[ωB97M-V/C-PCM//B3LYP-D4] the aqueous cleavage of the Si-C bond of Si(OSiH3)3-CH3 (a cluster model of a low-k organosilicate) by HF, 3 further explicit waters, etchant at 1 mol/L, an alternative to the lowest path found, associative path (remark: this method missed its lab check): Gibbs energy barrier at 25 °C (largest rise from the reactants or any minimum reached first) = 186.1 kJ/mol